[r2SCAN] Sc3GeS2 in C2/m: average volume per atom = 19 Å^3/atom
[r2SCAN+rVV10] LiNdOTe in P4/nmm: shear modulus μ = 38 GPa, Young's modulus = 94.6 GPa